Calculated properties

We ran hybrid DFT (HSE06) on Cr2WO6 in P-31m and found that its calculated lowest direct bandgap is 3.01 eV.